First-principles data

mBEEF gives a neutral Al vacancy (site 2 of 3) in Sr2MgAu3Al4 (P-4m2) (30-atom cell) a DOS near EF (about ±0.4 eV) of 0.496 states/eV per atom.
PBEsol gives B₁₂SbP (R3m, no. 160) a me* of 0.34 mₑ.
HSE06 gives Nb₂ZrCN₂ (P3̄m1, no. 164) (remark: doubtful: it includes the strain energy of another functional's geometry) a heat of formation of -1.2 eV per atom.
HSE06 gives the IrFeRuSi(110) surface (F4̄3m, no. 216) (t_film = 6.2 Å) a theoretical electronic band gap of 0.0 eV.
MACE-MPA-0 (machine-learned potential) gives WV (Fd3̄m, no. 227) an average volume per atom of 15 Å³ per atom.
r²SCAN gives YScN2 (C2/m) an a of 5.772 Å, a b-axis length of 10.02 Å, a unit cell dimension c of 5.754 Å, a ρ of 5.130 g/cm3, a mean nearest-neighbour distance of 2.302 Å and a lattice angle β of the conventional cell of 109.1 deg.
r²SCAN+rVV10 gives substitutional iron on the zinc site (next to 3 Se and 1 Te) in Zn₃Se₂Te (C222, no. 21) (substitution level 1/12) a net spin magnetization integrated over the cell of 4 μB and a maximum atom-resolved spin moment of 3.430 μB.
r²SCAN gives In₄Ag₅ (P1̄, no. 2) an a of 4.292 Å, a b-axis length of 5.047 Å, a unit cell dimension c of 9.366 Å, a ρ of 9.162 g/cm3, a mean nearest-neighbour distance of 2.906 Å and a minimum distance between any two atoms of 2.868 Å.
HSE06 gives ordered Mg₀.₅Cd₀.₅S (P4̄m2, no. 115) a theoretical largest eigenvalue gap in the neighborhood of the Fermi level of 3.153 eV and a theoretical electronic gap between occupied and empty levels of 3.153 eV.
r²SCAN predicts that AgAu₂Y₃ (P4/mmm, no. 123) has a DOS near EF (about ±0.4 eV) of 0.626 states/eV per atom.
r²SCAN gives substitutional nitrogen on the sulfur site in Cu₃AsS₄ (P4̄3m, no. 215) (substitution level 1/16) an a of 5.203 Å, an avg. dopant–NN distance (4 neighbors) of 1.930 Å and a ΔV/V (per-atom volumes) of -3.068 %.
PBEsol+DMFT gives Fe₃Cr₅Mn₃Si₅ (R3m, no. 160) a maximum PM-phase persistent d-shell moment of 2.463 μB and a max. d-shell μ_inst of 2.889 μB.
r²SCAN gives the SnNi₆Se₂(100) surface (I4mm, no. 107) (t_film = 3.6 Å) a DOS near EF (about ±0.2 eV) of 1.122 states/eV per atom.
r²SCAN gives the Al₂Ga₂Mn₃(100) surface (C2/m, no. 12) (t_film = 4.0 Å) a theoretical electronic band gap of 0.0 eV.
r²SCAN+rVV10 predicts that the CuFe₂Hf₃(110) surface (P4/mmm, no. 123) (t_film = 6.6 Å) has a DOS near EF (about ±0.2 eV) of 0.819 states/eV per atom.
PBEsol predicts that substitutional copper on the rhodium site in ZnRhScMg (F4̄3m, no. 216) (substitution level 1/8) has a DOS near EF (about ±0.4 eV) of 0.577 states/eV per atom.
HSEsol+SOC predicts that the (110) surface of NaTl2AlF6 (Fm-3m) (11.7 Å film) (remark: doubtful: it includes the strain energy of another functional's geometry) has a surface energy σ of 0.3 J m⁻².
r²SCAN predicts that Al₈LaCa₃ (R3m, no. 160) has a heat of formation of -0.4 eV per atom.
vdW-DF-cx gives Rh₃Sc₂Y (P4/mmm, no. 123) a DOS near EF (about ±0.4 eV) of 0.466 states/eV per atom.
HSE06 predicts that AlZn₃Y₄ (Pmmm, no. 47) has a DOS near EF (about ±0.4 eV) of 0.577 states/eV per atom.
HISS gives the Ga₂In₃P₃Sb₂(010) surface (Cm, no. 8) (t_film = 4.2 Å) a theoretical electronic band gap of 2.4 eV.
mBEEF gives W₃Nb₃Ta₄ (Amm2, no. 38) (remark: doubtful: it includes the strain energy of another functional's geometry) a heat of formation of 0.0 eV per atom.
r²SCAN predicts that AuAg6In2 (C2/m) has a B0 of 97 GPa.
r²SCAN gives a neutral Zr-on-Cu antisite in HfZrCu2Sn4 (P4mm) (32-atom cell) an average outward displacement of the defect's nearest neighbors of 0.053 Å and a maximum host-atom displacement of 0.210 Å.